r2SCAN gives LiMgPdSn-type MnCoNiGa a states at the Fermi level of 0.24 per eV per atom.
r2SCAN gives triclinic AgZn2Ga4 (space group P1) a states at the Fermi level of 0.30 per eV per atom.
r2SCAN gives orthorhombic NiPtSi (space group Pnma) a states at the Fermi level of 0.54 per eV per atom.
r2SCAN+rVV10 predicts that rhombohedral Cs3Ce3PuSe8 (space group R-3m) has a states at the Fermi level of 1.09 per eV per atom.
r2SCAN gives tetragonal Zr6AuAl (space group P4/mmm) a states at the Fermi level of 0.81 per eV per atom.
r2SCAN predicts that orthorhombic Hf4AgAuN2 (space group Amm2) has a states at the Fermi level of 0.27 per eV per atom.
r2SCAN predicts that monoclinic La2CoCuGa (space group P21/m) has a states at the Fermi level of 0.81 per eV per atom.
r2SCAN predicts that cubic Ta4Ni2N (space group Fd-3m) has a states at the Fermi level of 0.62 per eV per atom.
r2SCAN gives MnCoP (space group Pnma) a states at the Fermi level of 0.29 per eV per atom.
r2SCAN predicts that monoclinic Ca3Mg2Au4 (space group C2/m) has a states at the Fermi level of 0.50 per eV per atom.
r2SCAN+rVV10 predicts that Y3SbP (space group Pnma) has a states at the Fermi level of 0.55 per eV per atom.
r2SCAN gives orthorhombic Sc2MgIn5 (space group Amm2) a states at the Fermi level of 0.44 per eV per atom.
r2SCAN gives orthorhombic Nb3WMn4 (space group Pmmm) a states at the Fermi level of 0.38 per eV per atom.
r2SCAN gives orthorhombic Sc2Ru5P3 (space group Cmc21) a states at the Fermi level of 0.42 per eV per atom.
r2SCAN predicts that tetragonal CaNiAs (space group I41md) has a states at the Fermi level of 0.47 per eV per atom.
r2SCAN predicts that monoclinic LaAu9Zn3 (space group C2/m) has a states at the Fermi level of 0.33 per eV per atom.
r2SCAN predicts that tetragonal Hf3Fe2Ru (space group P4/mmm) has a states at the Fermi level of 0.23 per eV per atom.
r2SCAN predicts that orthorhombic Na2CuSe2 (space group Cmc21) has a states at the Fermi level of 0.71 per eV per atom.
r2SCAN gives tetragonal Mn2Al (space group I4/mmm) a states at the Fermi level of 0.77 per eV per atom.
r2SCAN predicts that hexagonal Y6RhGa2 (space group P-62m) has a states at the Fermi level of 0.41 per eV per atom.
r2SCAN predicts that tetragonal NbCoAl5 (space group P4/mmm) has a states at the Fermi level of 0.43 per eV per atom.
r2SCAN predicts that orthorhombic Ni5Rh6Ir (space group Cmmm) has a states at the Fermi level of 1.11 per eV per atom.
r2SCAN predicts that tetragonal Pt12In3Bi (space group P4/mmm) has a states at the Fermi level of 0.53 per eV per atom.
r2SCAN gives trigonal Ba2Sr3In4 (space group P-3m1) a states at the Fermi level of 0.61 per eV per atom.